Relaxed structures from a DFT study of the etch step (*O)SiCl3 + HCl(g) + H2O(g) → *OH + H2O(g) + SiCl4(g) (HCl breaking the last Si-O back bond, with H2O as the proton's relay; once the site has reacted with 2 HCl) on α-cristobalite SiO2(101) with 4.9 single silanols per nm²

They can include metastable forms, forms that only their symmetry keeps from distorting, and reference structures, such as a clean host or a free molecule. Many lattices were held, and may come from another functional. Learned potentials proposed many of the starting structures, and made any amorphous part.

A slab (3 Cl, 17 H, 63 O and 32 Si atoms), relaxed in r2SCAN+rVV10 with the first 40 atoms held:
115
Lattice="12.8567 0 0 -2.0524 12.6918 0 0 0 25" pbc="T T F"
H 7.08 2.814 6
H 3.353 5.987 6
H -0.375 9.16 6
H 8.755 12.333 6
H 1.73 0.184 6.474
H 10.859 3.357 6.474
H 7.132 6.53 6.474
H 3.405 9.703 6.474
O 5.86 1.102 7.332
O 2.133 4.275 7.332
O 11.262 7.448 7.332
O 7.535 10.621 7.332
Si 6.589 2.542 7.355
Si 2.862 5.715 7.355
Si -0.866 8.888 7.355
Si 8.264 12.061 7.355
Si 2.254 0.295 7.843
O 9.267 0.518 7.774
Si 11.383 3.467 7.843
O 5.539 3.691 7.774
Si 7.656 6.64 7.843
O 1.812 6.864 7.774
Si 3.929 9.813 7.843
O 10.941 10.037 7.774
O 0 2.816 7.898
O 9.129 5.989 7.898
O 5.402 9.162 7.898
O 1.675 12.335 7.898
Si 5.232 0.017 8.345
O 2.383 1.84 8.29
Si 1.505 3.19 8.345
O 11.512 5.013 8.29
Si 10.634 6.363 8.345
O 7.785 8.186 8.29
Si 6.907 9.536 8.345
O 4.058 11.358 8.29
O 7.806 2.577 8.414
O 4.078 5.75 8.414
O 0.351 8.923 8.414
O 9.481 12.096 8.414
Si 10.777 11.237 8.85
Si 9.105 1.719 8.854
O 10.409 2.671 8.87
Si 5.379 4.893 8.851
O 6.679 5.85 8.862
Si 1.651 8.065 8.854
O 2.954 9.022 8.865
O -0.774 12.189 8.865
O 1.547 3.879 9.803
O 10.667 7.05 9.804
O 6.946 10.155 9.829
O 5.257 0.603 9.852
O 5.203 4.298 10.341
O 10.528 10.669 10.339
O 8.919 1.136 10.369
O 1.458 7.496 10.354
H 5.456 12.034 10.926
O 0.154 2.203 11.21
Si 0.887 3.647 11.25
O 9.1 5.5 11.192
Si 9.96 6.869 11.236
Si 4.511 0.442 11.283
O 5.401 8.609 11.348
Si 6.219 9.998 11.264
O 1.603 11.749 11.266
O 5.186 11.247 11.421
O 3.542 1.721 11.508
O -0.165 4.831 11.57
O 8.988 8.113 11.56
Si 9.493 1.502 11.85
Si 5.681 4.555 11.869
Si 1.912 7.721 11.895
Si 11.029 10.884 11.862
O 10.941 0.852 12.099
O 9.617 3.092 12.074
O 7.161 3.961 12.132
O -0.392 10.176 12.05
O 5.774 6.134 12.183
O 3.374 7.103 12.162
O -1.623 12.451 12.203
Si 12.504 1.162 12.347
Si 8.697 4.404 12.317
O 2.007 9.293 12.266
O 2.038 3.7 12.386
O 11.112 6.816 12.372
Si 4.919 7.486 12.424
O 7.372 10.053 12.395
Si 1.127 10.646 12.35
O 5.557 0.48 12.514
H 4.122 12.422 12.54
Si 3.351 2.803 12.705
Si -0.425 5.947 12.72
Si 8.695 9.188 12.741
O 4.634 3.779 12.828
O 0.841 6.947 12.835
O 8.46 0.845 12.913
O 9.957 10.197 12.861
O -0.089 1.826 13.81
O 8.965 5.024 13.797
O 1.286 11.354 13.809
O 5.108 8.035 13.934
H 0.832 1.795 14.118
O 2.994 2.042 14.102
H 9.884 4.997 14.107
O -0.801 5.211 14.125
O 8.346 8.421 14.132
H 6.01 8.214 14.231
H 3.511 1.253 14.306
H -0.382 4.362 14.314
H 8.73 7.55 14.282
Si 8.212 0.685 14.496
H 1.315 10.782 14.58
Cl 5.298 11.577 14.847
Cl 7.007 2.158 15.17
Cl 9.983 0.78 15.473

A slab (4 Cl, 20 H, 64 O and 32 Si atoms), relaxed in r2SCAN+rVV10 with the first 40 atoms held:
120
Lattice="12.8567 0 0 -2.0524 12.6918 0 0 0 25" pbc="T T F"
H 7.08 2.814 6
H 3.353 5.987 6
H -0.375 9.16 6
H 8.755 12.333 6
H 1.73 0.184 6.474
H 10.859 3.357 6.474
H 7.132 6.53 6.474
H 3.405 9.703 6.474
O 5.86 1.102 7.332
O 2.133 4.275 7.332
O 11.262 7.448 7.332
O 7.535 10.621 7.332
Si 6.589 2.542 7.355
Si 2.862 5.715 7.355
Si -0.866 8.888 7.355
Si 8.264 12.061 7.355
Si 2.254 0.295 7.843
O 9.267 0.518 7.774
Si 11.383 3.467 7.843
O 5.539 3.691 7.774
Si 7.656 6.64 7.843
O 1.812 6.864 7.774
Si 3.929 9.813 7.843
O 10.941 10.037 7.774
O 0 2.816 7.898
O 9.129 5.989 7.898
O 5.402 9.162 7.898
O 1.675 12.335 7.898
Si 5.232 0.017 8.345
O 2.383 1.84 8.29
Si 1.505 3.19 8.345
O 11.512 5.013 8.29
Si 10.634 6.363 8.345
O 7.785 8.186 8.29
Si 6.907 9.536 8.345
O 4.058 11.358 8.29
O 7.806 2.577 8.414
O 4.078 5.75 8.414
O 0.351 8.923 8.414
O 9.481 12.096 8.414
Si 5.371 4.895 8.846
Si 10.772 11.231 8.85
Si 9.11 1.726 8.851
O 10.413 2.67 8.874
O 6.679 5.841 8.859
Si 1.65 8.063 8.854
O 2.95 9.03 8.858
O -0.773 12.184 8.867
O 1.499 3.841 9.814
O 10.72 7.059 9.797
O 7.053 10.127 9.827
O 5.255 0.566 9.895
O 5.117 4.323 10.329
O 1.493 7.475 10.342
O 10.474 10.661 10.325
O 8.917 1.142 10.368
H 5.985 12.142 10.713
O 9.155 5.498 11.119
Si 10.035 6.848 11.239
O 5.512 11.457 11.233
Si 0.906 3.666 11.302
Si 6.356 10.019 11.268
Si 4.702 0.444 11.418
O 0.135 2.236 11.364
O 5.337 8.795 11.389
O 9.047 8.09 11.551
O 1.745 11.828 11.562
O -0.102 4.864 11.656
Si 5.699 4.68 11.801
Si 11.045 10.862 11.826
Si 9.408 1.545 11.896
O 3.966 1.774 11.886
O 7.15 3.985 11.911
Si 1.962 7.745 11.874
O -0.343 10.211 11.861
H 4.699 12.167 11.894
O 5.881 6.275 11.994
O 9.587 3.129 12.119
O 3.433 7.132 12.134
O 10.848 0.852 12.154
O 2.081 9.329 12.169
O -1.683 12.439 12.161
O 2.148 3.681 12.32
Si 8.659 4.456 12.253
O 6.073 0.219 12.395
Si 12.424 1.123 12.379
O 11.153 6.78 12.399
Si 4.963 7.552 12.397
O 7.472 10.032 12.413
Si 1.116 10.596 12.434
Si -0.346 5.987 12.822
O 0.892 7.028 12.829
Si 8.785 9.13 12.764
O 8.33 0.928 12.888
Si 3.482 2.984 12.879
O 4.685 4.065 12.898
O 10.045 10.143 12.876
O 8.785 5.229 13.665
Si 6.988 0.67 13.857
O 12.578 1.613 13.937
O 5.194 8.001 13.925
O 0.921 10.96 13.983
O 8.422 8.343 14.13
H 8.722 7.424 14.208
H 6.099 8.12 14.243
H 0.591 1.876 14.275
O 3.047 2.423 14.325
O -0.405 5.346 14.282
H 9.109 4.747 14.465
H 1.644 11.4 14.456
Cl 7.023 2.529 14.736
H 11.683 4.929 14.709
H 3.672 1.83 14.778
Cl 5.878 11.802 14.868
Cl 5.101 0.218 15.024
H 11.325 1.298 14.958
H 9.819 0.763 15.212
O 10.551 1.282 15.59
H 10.289 2.406 15.763
Cl 10.165 3.979 16.018

A slab (4 Cl, 20 H, 64 O and 32 Si atoms), relaxed in r2SCAN+rVV10 with the first 40 atoms held:
120
Lattice="12.8567 0 0 -2.0524 12.6918 0 0 0 25" pbc="T T F"
H 7.08 2.814 6
H 3.353 5.987 6
H -0.375 9.16 6
H 8.755 12.333 6
H 1.73 0.184 6.474
H 10.859 3.357 6.474
H 7.132 6.53 6.474
H 3.405 9.703 6.474
O 5.86 1.102 7.332
O 2.133 4.275 7.332
O 11.262 7.448 7.332
O 7.535 10.621 7.332
Si 6.589 2.542 7.355
Si 2.862 5.715 7.355
Si -0.866 8.888 7.355
Si 8.264 12.061 7.355
Si 2.254 0.295 7.843
O 9.267 0.518 7.774
Si 11.383 3.467 7.843
O 5.539 3.691 7.774
Si 7.656 6.64 7.843
O 1.812 6.864 7.774
Si 3.929 9.813 7.843
O 10.941 10.037 7.774
O 0 2.816 7.898
O 9.129 5.989 7.898
O 5.402 9.162 7.898
O 1.675 12.335 7.898
Si 5.232 0.017 8.345
O 2.383 1.84 8.29
Si 1.505 3.19 8.345
O 11.512 5.013 8.29
Si 10.634 6.363 8.345
O 7.785 8.186 8.29
Si 6.907 9.536 8.345
O 4.058 11.358 8.29
O 7.806 2.577 8.414
O 4.078 5.75 8.414
O 0.351 8.923 8.414
O 9.481 12.096 8.414
Si 5.372 4.897 8.833
Si 10.775 11.233 8.843
Si 9.099 1.72 8.863
O 10.412 2.66 8.877
O 6.684 5.838 8.857
Si 1.652 8.066 8.852
O 2.953 9.027 8.858
O -0.777 12.191 8.866
O 1.488 3.784 9.846
O 10.719 7.055 9.8
O 7.096 10.116 9.821
O 5.277 0.615 9.869
O 5.098 4.33 10.306
O 10.534 10.63 10.318
O 8.836 1.135 10.373
O 1.503 7.494 10.35
H 5.884 12.135 10.524
O 5.489 11.477 11.124
O 9.357 5.437 11.265
Si 10.115 6.855 11.278
Si 6.412 10.128 11.277
Si 4.762 0.532 11.41
Si 0.955 3.696 11.365
O 5.487 8.851 11.513
O 1.792 11.915 11.546
O 0.121 2.319 11.569
O 9.081 8.064 11.596
O 7.205 4.035 11.747
Si 5.75 4.727 11.732
O -0.012 4.95 11.67
O 4 1.864 11.846
Si 2.063 7.808 11.845
Si -1.703 10.866 11.791
Si 9.378 1.409 11.913
O 5.974 6.317 11.902
O -0.229 10.245 11.86
H 4.645 12.315 11.928
O 10.861 0.736 11.952
O 3.526 7.169 12.053
O 2.194 9.393 12.11
O -1.609 12.457 12.083
O 9.539 2.988 12.182
Si 8.692 4.367 12.273
O 7.646 10.215 12.332
O 6.109 0.345 12.383
Si 12.387 1.06 12.356
O 2.199 3.73 12.377
O 11.282 6.905 12.392
Si 5.054 7.556 12.396
Si 1.236 10.66 12.414
Si 8.862 9.196 12.727
Si -0.231 6.095 12.804
Si 3.576 3.053 12.882
O 4.726 4.193 12.856
O 1.025 7.111 12.868
O 10.174 10.141 12.863
O 8.498 0.662 13.026
O 8.763 5.069 13.739
H 8.115 11.736 13.793
O 12.282 1.262 13.993
O 5.213 7.822 13.977
O 1.079 11.002 13.974
Si 7.138 0.487 14.054
O 8.415 8.514 14.13
Cl 5.216 11.006 14.067
Cl 6.803 2.584 14.286
O -0.444 5.42 14.259
H 8.764 7.635 14.323
H 6.055 8.166 14.301
O 3.253 2.487 14.353
H 1.806 11.451 14.441
H 11.237 0.058 14.463
H 0.235 1.436 14.489
H 8.474 4.519 14.476
O 8.511 12.021 14.646
H 3.926 1.92 14.773
H 0.219 5.602 14.928
Cl 5.233 0.217 15.244
H 7.707 12.448 15.196
Cl 8.377 0.532 15.959

A slab (4 Cl, 20 H, 64 O and 32 Si atoms), relaxed in r2SCAN+rVV10 with the first 40 atoms held:
120
Lattice="12.8567 0 0 -2.0524 12.6918 0 0 0 25" pbc="T T F"
H 7.08 2.814 6
H 3.353 5.987 6
H -0.375 9.16 6
H 8.755 12.333 6
H 1.73 0.184 6.474
H 10.859 3.357 6.474
H 7.132 6.53 6.474
H 3.405 9.703 6.474
O 5.86 1.102 7.332
O 2.133 4.275 7.332
O 11.262 7.448 7.332
O 7.535 10.621 7.332
Si 6.589 2.542 7.355
Si 2.862 5.715 7.355
Si -0.866 8.888 7.355
Si 8.264 12.061 7.355
Si 2.254 0.295 7.843
O 9.267 0.518 7.774
Si 11.383 3.467 7.843
O 5.539 3.691 7.774
Si 7.656 6.64 7.843
O 1.812 6.864 7.774
Si 3.929 9.813 7.843
O 10.941 10.037 7.774
O 0 2.816 7.898
O 9.129 5.989 7.898
O 5.402 9.162 7.898
O 1.675 12.335 7.898
Si 5.232 0.017 8.345
O 2.383 1.84 8.29
Si 1.505 3.19 8.345
O 11.512 5.013 8.29
Si 10.634 6.363 8.345
O 7.785 8.186 8.29
Si 6.907 9.536 8.345
O 4.058 11.358 8.29
O 7.806 2.577 8.414
O 4.078 5.75 8.414
O 0.351 8.923 8.414
O 9.481 12.096 8.414
Si 5.371 4.897 8.833
Si 10.775 11.233 8.846
Si 9.099 1.721 8.86
O 10.412 2.66 8.881
O 6.684 5.835 8.858
Si 1.652 8.064 8.853
O 2.951 9.029 8.858
O -0.775 12.19 8.865
O 1.514 3.834 9.819
O 10.707 7.048 9.806
O 7.096 10.13 9.81
O 5.274 0.59 9.887
O 5.096 4.32 10.303
O 1.507 7.477 10.345
O 10.524 10.648 10.323
O 8.838 1.138 10.381
H 5.875 12.069 10.469
O 5.5 11.459 11.126
Si 0.99 3.684 11.335
O 9.381 5.4 11.268
Si 10.117 6.835 11.291
Si 6.405 10.085 11.262
Si 4.811 0.518 11.449
O 5.438 8.828 11.437
O 0.238 2.257 11.463
O 9.072 8.017 11.642
O 7.212 4.028 11.733
Si 5.761 4.724 11.721
O -0.023 4.888 11.684
O 1.867 11.895 11.655
Si 2.065 7.769 11.844
O -0.212 10.241 11.803
Si -1.699 10.848 11.8
O 10.943 0.785 11.892
Si 9.456 1.4 11.88
O 4.048 1.843 11.906
O 5.989 6.313 11.872
H 4.732 12.316 11.918
O 3.529 7.13 12.059
O 2.193 9.35 12.121
O -1.586 12.425 12.145
O 9.51 2.958 12.23
O 2.242 3.752 12.333
Si 8.69 4.357 12.28
O 7.603 10.125 12.329
O 6.213 0.374 12.376
Si 12.466 1.077 12.352
O 11.293 6.867 12.395
Si 5.057 7.544 12.362
Si 1.234 10.614 12.431
Si -0.23 6.048 12.807
Si 8.854 9.182 12.756
O 10.195 10.084 12.848
Si 3.595 3.069 12.886
O 4.761 4.193 12.867
O 1.036 7.051 12.86
O 8.671 0.533 13.079
H 7.389 12.685 13.631
O 8.75 5.058 13.745
O 12.379 1.445 13.942
O 5.261 7.842 13.931
O 1.006 10.879 13.998
Cl 5.072 10.948 14.021
Si 7.012 0.395 14.145
Cl 6.849 2.506 14.221
H 6.137 8.119 14.232
O 8.421 8.51 14.172
O -0.449 5.393 14.271
H 0.333 1.699 14.397
O 3.207 2.567 14.365
H 8.824 7.661 14.388
O 8.386 12.092 14.42
H 8.518 4.501 14.496
H 1.7 11.346 14.49
H 11.146 0.059 14.557
H 3.84 1.975 14.807
H 0.27 5.484 14.901
Cl 5.056 0.222 15.16
H 7.897 12.046 15.263
Cl 8.127 0.395 16.013

A slab (4 Cl, 20 H, 64 O and 32 Si atoms), relaxed in r2SCAN+rVV10 with the first 40 atoms held:
120
Lattice="12.8567 0 0 -2.0524 12.6918 0 0 0 25" pbc="T T F"
H 7.08 2.814 6
H 3.353 5.987 6
H -0.375 9.16 6
H 8.755 12.333 6
H 1.73 0.184 6.474
H 10.859 3.357 6.474
H 7.132 6.53 6.474
H 3.405 9.703 6.474
O 5.86 1.102 7.332
O 2.133 4.275 7.332
O 11.262 7.448 7.332
O 7.535 10.621 7.332
Si 6.589 2.542 7.355
Si 2.862 5.715 7.355
Si -0.866 8.888 7.355
Si 8.264 12.061 7.355
Si 2.254 0.295 7.843
O 9.267 0.518 7.774
Si 11.383 3.467 7.843
O 5.539 3.691 7.774
Si 7.656 6.64 7.843
O 1.812 6.864 7.774
Si 3.929 9.813 7.843
O 10.941 10.037 7.774
O 0 2.816 7.898
O 9.129 5.989 7.898
O 5.402 9.162 7.898
O 1.675 12.335 7.898
Si 5.232 0.017 8.345
O 2.383 1.84 8.29
Si 1.505 3.19 8.345
O 11.512 5.013 8.29
Si 10.634 6.363 8.345
O 7.785 8.186 8.29
Si 6.907 9.536 8.345
O 4.058 11.358 8.29
O 7.806 2.577 8.414
O 4.078 5.75 8.414
O 0.351 8.923 8.414
O 9.481 12.096 8.414
Si 9.104 1.723 8.835
Si 10.779 11.237 8.847
O 10.41 2.673 8.869
Si 5.38 4.892 8.852
O 6.682 5.846 8.865
Si 1.653 8.066 8.85
O 2.954 9.02 8.865
O -0.777 12.195 8.866
O 5.265 0.642 9.843
O 1.511 3.839 9.823
O 10.66 7.007 9.825
O 6.925 10.158 9.831
O 8.888 1.131 10.32
O 5.206 4.294 10.343
O 1.466 7.48 10.344
O 10.573 10.639 10.333
Si 4.535 0.478 11.277
O 0.089 2.229 11.329
Si 0.865 3.65 11.284
O 9.153 5.406 11.254
Si 9.976 6.8 11.265
O 5.548 8.449 11.27
Si 6.24 9.916 11.279
O 1.712 11.744 11.289
O 3.444 1.679 11.474
O -0.155 4.86 11.599
O 8.988 8.032 11.589
O 5.126 11.025 11.631
Si 9.442 1.393 11.805
Si 11.09 10.862 11.849
Si 5.685 4.481 11.88
Si 1.967 7.718 11.867
O 10.892 0.723 12.037
H 5.487 11.834 12.033
O 9.605 2.966 12.133
O 7.164 3.864 12.125
O 3.423 7.073 12.111
O -0.313 10.213 12.071
O 2.095 9.287 12.211
O -1.614 12.439 12.174
Si 12.428 1.091 12.35
Si 8.703 4.294 12.348
O 5.795 6.037 12.275
O 2.028 3.698 12.407
O 11.126 6.807 12.406
Si 4.973 7.426 12.393
O 7.43 10.013 12.387
Si 1.221 10.636 12.363
H 6.465 0.79 12.543
O 5.51 0.627 12.562
Si 3.316 2.748 12.691
Si -0.379 5.987 12.745
Si 8.747 9.153 12.734
O 8.357 0.65 12.775
O 4.635 3.679 12.812
O 0.895 6.974 12.832
O 10.024 10.148 12.84
H 8.749 0.461 13.664
O 8.933 4.883 13.849
O 12.517 1.594 13.906
O 5.137 8.057 13.878
O 1.326 11.232 13.874
O 2.929 2.015 14.095
H 9.849 4.876 14.163
O -0.72 5.298 14.184
H 6.041 8.185 14.193
O 8.408 8.453 14.168
H 0.559 1.635 14.265
H 2.203 11.214 14.272
H 3.467 1.263 14.371
H 8.867 7.638 14.395
H -0.069 4.701 14.563
H 10.743 0.73 14.807
O 9.908 0.265 14.978
H 8.099 12.024 15.013
Cl 4.787 11.436 15.1
Cl 6.845 2.077 15.368
Si 6.417 0.337 16.287
Cl 4.426 0.281 16.691
Cl 7.454 0.184 18.01

A slab (4 Cl, 20 H, 64 O and 32 Si atoms), relaxed in r2SCAN+rVV10 with the first 40 atoms held:
120
Lattice="12.8567 0 0 -2.0524 12.6918 0 0 0 25" pbc="T T F"
H 7.08 2.814 6
H 3.353 5.987 6
H -0.375 9.16 6
H 8.755 12.333 6
H 1.73 0.184 6.474
H 10.859 3.357 6.474
H 7.132 6.53 6.474
H 3.405 9.703 6.474
O 5.86 1.102 7.332
O 2.133 4.275 7.332
O 11.262 7.448 7.332
O 7.535 10.621 7.332
Si 6.589 2.542 7.355
Si 2.862 5.715 7.355
Si -0.866 8.888 7.355
Si 8.264 12.061 7.355
Si 2.254 0.295 7.843
O 9.267 0.518 7.774
Si 11.383 3.467 7.843
O 5.539 3.691 7.774
Si 7.656 6.64 7.843
O 1.812 6.864 7.774
Si 3.929 9.813 7.843
O 10.941 10.037 7.774
O 0 2.816 7.898
O 9.129 5.989 7.898
O 5.402 9.162 7.898
O 1.675 12.335 7.898
Si 5.232 0.017 8.345
O 2.383 1.84 8.29
Si 1.505 3.19 8.345
O 11.512 5.013 8.29
Si 10.634 6.363 8.345
O 7.785 8.186 8.29
Si 6.907 9.536 8.345
O 4.058 11.358 8.29
O 7.806 2.577 8.414
O 4.078 5.75 8.414
O 0.351 8.923 8.414
O 9.481 12.096 8.414
Si 10.778 11.238 8.844
Si 9.1 1.719 8.851
O 10.408 2.667 8.872
Si 5.38 4.893 8.85
O 6.679 5.853 8.862
Si 1.65 8.065 8.858
O 2.956 9.018 8.863
O -0.775 12.191 8.866
O 5.268 0.609 9.847
O 1.557 3.849 9.817
O 10.67 7.051 9.805
O 6.967 10.143 9.836
O 5.216 4.3 10.339
O 10.535 10.656 10.328
O 8.866 1.135 10.359
O 1.446 7.511 10.361
H 5.464 11.997 10.899
O 9.169 5.427 11.177
Si 9.992 6.816 11.241
O 1.66 11.71 11.239
Si 4.535 0.419 11.285
O 0.12 2.234 11.26
Si 0.924 3.637 11.284
O 5.406 8.583 11.327
Si 6.229 9.965 11.262
O 5.218 11.227 11.431
O 3.566 1.688 11.541
O -0.1 4.852 11.591
O 8.975 8.026 11.596
Si 9.489 1.446 11.829
Si 11.053 10.89 11.841
Si 5.697 4.547 11.868
Si 1.917 7.743 11.899
O 10.931 0.757 11.957
O -0.378 10.174 12.043
O 9.623 3.025 12.122
O 7.183 3.956 12.121
O 3.373 7.088 12.128
O 5.791 6.128 12.193
O -1.612 12.454 12.179
Si 12.465 1.137 12.33
Si 8.725 4.361 12.318
O 2.032 9.309 12.269
O 2.074 3.657 12.416
O 11.136 6.799 12.379
Si 4.911 7.467 12.405
O 7.371 9.976 12.417
Si 1.139 10.657 12.361
O 5.606 0.433 12.498
H 4.153 12.359 12.494
Si -0.384 5.955 12.741
Si 8.733 9.163 12.712
Si 3.392 2.764 12.751
O 4.66 3.774 12.824
O 9.962 10.198 12.825
O 8.499 0.761 12.92
O 0.856 6.979 12.859
O -0.233 1.785 13.803
O 8.993 5.021 13.784
O 1.261 11.379 13.806
O 5.065 8.035 13.915
H 9.911 4.984 14.099
O -0.77 5.219 14.144
O 3.162 2.028 14.168
H 5.95 8.225 14.242
O 8.524 8.468 14.193
H 3.58 1.166 14.288
H 8.765 7.535 14.279
H -0.291 4.414 14.377
H 0.511 11.311 14.418
Si 8.178 0.626 14.485
H 0.064 1.178 14.503
Cl 5.271 11.521 14.854
Cl 7 2.122 15.13
H 9.049 9.645 15.43
Cl 9.934 0.692 15.536
Cl -1.355 11.925 15.601
H 10.326 11.062 15.786
H 8.501 11.019 15.953
O 9.228 10.386 16.053

A slab (4 Cl, 20 H, 64 O and 32 Si atoms), relaxed in r2SCAN+rVV10 with the first 40 atoms held:
120
Lattice="12.8567 0 0 -2.0524 12.6918 0 0 0 25" pbc="T T F"
H 7.08 2.814 6
H 3.353 5.987 6
H -0.375 9.16 6
H 8.755 12.333 6
H 1.73 0.184 6.474
H 10.859 3.357 6.474
H 7.132 6.53 6.474
H 3.405 9.703 6.474
O 5.86 1.102 7.332
O 2.133 4.275 7.332
O 11.262 7.448 7.332
O 7.535 10.621 7.332
Si 6.589 2.542 7.355
Si 2.862 5.715 7.355
Si -0.866 8.888 7.355
Si 8.264 12.061 7.355
Si 2.254 0.295 7.843
O 9.267 0.518 7.774
Si 11.383 3.467 7.843
O 5.539 3.691 7.774
Si 7.656 6.64 7.843
O 1.812 6.864 7.774
Si 3.929 9.813 7.843
O 10.941 10.037 7.774
O 0 2.816 7.898
O 9.129 5.989 7.898
O 5.402 9.162 7.898
O 1.675 12.335 7.898
Si 5.232 0.017 8.345
O 2.383 1.84 8.29
Si 1.505 3.19 8.345
O 11.512 5.013 8.29
Si 10.634 6.363 8.345
O 7.785 8.186 8.29
Si 6.907 9.536 8.345
O 4.058 11.358 8.29
O 7.806 2.577 8.414
O 4.078 5.75 8.414
O 0.351 8.923 8.414
O 9.481 12.096 8.414
Si 10.781 11.238 8.847
Si 9.105 1.719 8.853
O 10.408 2.67 8.871
Si 5.378 4.894 8.854
O 6.68 5.849 8.863
Si 1.647 8.064 8.85
O 2.954 9.017 8.865
O -0.775 12.195 8.863
O 5.263 0.614 9.849
O 1.551 3.882 9.799
O 10.654 7.049 9.806
O 6.964 10.129 9.841
O 1.411 7.48 10.334
O 10.571 10.668 10.34
O 8.915 1.126 10.366
O 5.195 4.316 10.35
H 5.524 11.981 10.859
O 0.141 2.219 11.2
Si 0.891 3.652 11.246
O 9.132 5.468 11.205
O 1.629 11.694 11.195
Si 4.512 0.398 11.272
Si 9.976 6.847 11.251
O 5.389 8.591 11.347
Si 6.243 9.955 11.28
O 5.245 11.242 11.42
O 3.537 1.659 11.555
O -0.152 4.837 11.577
O 8.988 8.077 11.602
Si 9.496 1.475 11.849
Si 5.681 4.54 11.883
Si 1.916 7.693 11.859
Si 11.068 10.911 11.862
O 3.373 7.034 12.036
O 10.948 0.828 12.08
O 9.608 3.057 12.1
O 7.163 3.94 12.111
O -0.365 10.201 12.104
O 2.052 9.267 12.206
O -1.588 12.481 12.185
Si 12.505 1.171 12.336
Si 8.697 4.381 12.328
O 5.77 6.11 12.254
Si 1.176 10.619 12.332
O 2.052 3.687 12.371
O 11.138 6.815 12.371
Si 4.888 7.461 12.407
O 7.383 9.984 12.428
H 4.204 12.383 12.399
O 5.566 0.372 12.503
Si 3.348 2.779 12.717
Si -0.404 5.949 12.734
O 4.646 3.734 12.831
O 0.867 6.943 12.838
Si 8.756 9.189 12.756
O 9.965 10.252 12.838
O 8.475 0.783 12.91
O -0.117 1.833 13.803
O 8.915 4.998 13.81
O 1.34 11.28 13.812
O 5.037 8.104 13.877
H 0.796 1.805 14.132
O 2.956 2.065 14.13
H 9.823 5.071 14.139
O -0.777 5.214 14.137
H 2.242 11.344 14.144
O 8.667 8.498 14.231
H -0.371 4.36 14.325
H 8.299 7.605 14.316
H 3.439 1.266 14.37
Si 8.223 0.578 14.483
H 5.348 7.538 14.611
Cl 5.168 11.505 14.774
Cl 7.125 2.091 15.227
Cl 9.985 0.431 15.463
H 7.927 9.284 15.634
H 6.604 9.948 16.102
Cl 6.525 6.682 16.17
H 6.859 8.061 16.387
O 7.313 9.361 16.402

A slab (4 Cl, 20 H, 64 O and 32 Si atoms), relaxed in r2SCAN+rVV10 with the first 40 atoms held:
120
Lattice="12.8567 0 0 -2.0524 12.6918 0 0 0 25" pbc="T T F"
H 7.08 2.814 6
H 3.353 5.987 6
H -0.375 9.16 6
H 8.755 12.333 6
H 1.73 0.184 6.474
H 10.859 3.357 6.474
H 7.132 6.53 6.474
H 3.405 9.703 6.474
O 5.86 1.102 7.332
O 2.133 4.275 7.332
O 11.262 7.448 7.332
O 7.535 10.621 7.332
Si 6.589 2.542 7.355
Si 2.862 5.715 7.355
Si -0.866 8.888 7.355
Si 8.264 12.061 7.355
Si 2.254 0.295 7.843
O 9.267 0.518 7.774
Si 11.383 3.467 7.843
O 5.539 3.691 7.774
Si 7.656 6.64 7.843
O 1.812 6.864 7.774
Si 3.929 9.813 7.843
O 10.941 10.037 7.774
O 0 2.816 7.898
O 9.129 5.989 7.898
O 5.402 9.162 7.898
O 1.675 12.335 7.898
Si 5.232 0.017 8.345
O 2.383 1.84 8.29
Si 1.505 3.19 8.345
O 11.512 5.013 8.29
Si 10.634 6.363 8.345
O 7.785 8.186 8.29
Si 6.907 9.536 8.345
O 4.058 11.358 8.29
O 7.806 2.577 8.414
O 4.078 5.75 8.414
O 0.351 8.923 8.414
O 9.481 12.096 8.414
Si 10.776 11.239 8.843
Si 9.105 1.718 8.853
O 10.408 2.671 8.869
Si 5.378 4.892 8.854
O 6.679 5.85 8.861
Si 1.65 8.064 8.858
O 2.954 9.02 8.863
O -0.774 12.189 8.866
O 5.267 0.608 9.848
O 1.546 3.882 9.801
O 10.665 7.046 9.807
O 6.95 10.153 9.83
O 5.207 4.298 10.344
O 10.518 10.671 10.333
O 8.921 1.125 10.365
O 1.454 7.502 10.359
H 5.446 12.029 10.931
O 0.133 2.229 11.206
O 9.084 5.529 11.222
Si 9.972 6.878 11.247
Si 4.518 0.439 11.277
Si 0.887 3.663 11.251
Si 6.22 9.994 11.264
O 1.629 11.738 11.253
O 5.422 8.598 11.356
O 5.184 11.239 11.425
O 3.541 1.712 11.498
O -0.155 4.853 11.575
O 9.025 8.148 11.567
Si 9.495 1.507 11.842
Si 11.052 10.915 11.835
Si 5.68 4.544 11.877
Si 1.912 7.733 11.901
O 9.623 3.1 12.033
O -0.387 10.189 12.03
O 10.94 0.85 12.103
O 7.164 3.956 12.138
O 5.77 6.123 12.198
O 3.377 7.11 12.151
O -1.609 12.478 12.178
Si 12.502 1.182 12.343
Si 8.699 4.401 12.324
O 2.008 9.303 12.266
O 2.042 3.694 12.383
O 11.12 6.827 12.383
Si 4.92 7.479 12.429
O 7.379 10.062 12.396
Si 1.133 10.659 12.358
O 5.564 0.483 12.51
H 4.108 12.411 12.556
Si 3.348 2.785 12.703
Si -0.414 5.961 12.736
Si 8.711 9.22 12.734
O 4.634 3.759 12.829
O 0.854 6.951 12.847
O 8.461 0.867 12.916
O 9.959 10.267 12.864
O -0.093 1.828 13.811
O 8.981 4.972 13.818
O 1.265 11.389 13.801
O 5.099 8.031 13.939
H 0.82 1.769 14.135
O 2.986 2.008 14.089
H 9.906 4.966 14.111
O -0.804 5.215 14.132
H 3.439 1.169 14.25
O 8.414 8.506 14.163
H -0.354 4.388 14.344
H 5.997 8.181 14.259
H 8.903 7.708 14.391
Si 8.195 0.707 14.495
H 0.998 10.84 14.557
H 10.177 10.963 14.59
Cl 5.329 11.581 14.85
Cl 6.967 2.156 15.166
O 10.603 11.227 15.426
Cl 9.969 0.839 15.482
Cl -0.189 9.195 15.644
H -1.178 10.122 15.629
H 9.901 11.256 16.085
